Formula; Symmetry; Case; Method; Remark; Thermoelectric power at 900 K and a carrier density of 1e+18 cm⁻³ [μV/K]; Thermoelectric power at 900 K and a carrier density of 1e+19 cm⁻³ [μV/K]; Thermoelectric power at 900 K and a carrier density of 1e+20 cm⁻³ [μV/K]; Thermoelectric power at 900 K and a carrier density of 1e+21 cm⁻³ [μV/K]
lithium thiophosphate; Pmn21, #31; electrons in the conduction band; r2SCAN + SOC; -; -728; -530; -333; -141
Ag2SnSiTe4; Fmm2, #42; electrons in the conduction band; r2SCAN + SOC; The undoped crystal's own electrons and holes change the coefficient by 10 μV/K or more up to 10¹⁸ per cm³ at 600 K and up to 10¹⁹ at 900 K, and the second set's often at heavier doping and lower temperature too. Those values hang on the gap, and on giving electrons and holes the same relaxation time. r2SCAN usually makes a gap too narrow. HSE06 gives these bands a gap of 0.70 eV; -105; -259; -201; -124
Ag2CdSiSe2S2; C2; holes; r2SCAN + SOC; The undoped crystal's own electrons and holes change the coefficient by 10 μV/K or more up to 10¹⁸ per cm³ at 900 K, and the second set's often at heavier doping and lower temperature too. Those values hang on the gap, and on giving electrons and holes the same relaxation time. r2SCAN usually makes a gap too narrow. HSE06 gives these bands a gap of 1.70 eV; 678; 528; 332; 155
La3SbO7; Cmcm, #63; hole carriers; HSE06 + SOC; -; 750; 552; 355; 165
GaAl2N3; Cc, #9; electrons in the conduction band; r2SCAN + SOC; -; -608; -412; -229; -85
Cu2CdSiTeSe3; Cm; holes; r2SCAN + SOC; The undoped crystal's own electrons and holes change the coefficient by 10 μV/K or more up to 10¹⁸ per cm³ at 600 K and up to 10¹⁹ at 900 K, and the second set's often at heavier doping and lower temperature too. Those values, of which some even have their sign reversed, hang on the gap, and on giving electrons and holes the same relaxation time. r2SCAN usually makes a gap too narrow. HSE06 gives these bands a gap of 1.28 eV; -20; 499; 340; 170
CaHgSn; P63mc, #186; electrons in the conduction band; HSE06 + SOC; -; -61; -62; -71; -84
Ag2ZrTe3; C2/m, #12; electrons in the conduction band; r2SCAN + SOC; The undoped crystal's own electrons and holes change the coefficient by 10 μV/K or more up to 10¹⁹ per cm³ at 600 K and up to 10²⁰ at 900 K, and the second set's often at heavier doping and lower temperature too. Those values, of which some even have their sign reversed, hang on the gap, and on giving electrons and holes the same relaxation time. r2SCAN usually makes a gap too narrow. HSE06 gives these bands a gap of 0.77 eV; 31; -105; -260; -84